1. BaCu<sub>2</sub>Se<sub>2</sub> [#139], Cl<sub>Se</sub> defect, 1 out of 10: PBE+D3(BJ) (remark: doubtful: it includes the strain energy of another functional's geometry) energy of substitution 0.52 eV
2. cubic ReO<sub>3</sub> [#221], W<sub>Re</sub> defect, 1 out of 8: RPBE (remark: doubtful) energy of substitution -2.11 eV
3. YSc2In2N5 [R3m], Zr substituting for Y, 1 in 4: revPBE (remark: doubtful: it includes the strain energy of another functional's geometry) energy of substitution 0.10 eV
4. Chevrel-phase LaMo<sub>6</sub>S<sub>8</sub>, Cl<sub>S</sub> defect (4-fold site), 1 out of 16: DFT-PBE energy of substitution 0.29 eV
5. monoclinic Ca2AuN [P21/m], C at the N position (C_N), 1 of 8 replaced: PBEsol+D3 (remark: doubtful: it includes the strain energy of another functional's geometry) energy of substitution 4.36 eV
6. Nb<sub>2</sub>SSe<sub>3</sub> [#156], As<sub>S</sub> defect, 1 out of 4: MACE-MPA-0 (machine-learned potential) (remark: doubtful: it includes the strain energy of another functional's geometry) energy of substitution 1.94 eV
7. ZnSiN<sub>2</sub> [#160], B<sub>Si</sub> defect, 1 out of 7: rev-vdW-DF2 (remark: doubtful: it includes the strain energy of another functional's geometry) energy of substitution 1.33 eV
8. Hf3Ge2 [P4/mbm], Zr substituting for Hf (4-fold site), 1 in 18: PET-OMat-S (machine-learned potential) energy of substitution -0.17 eV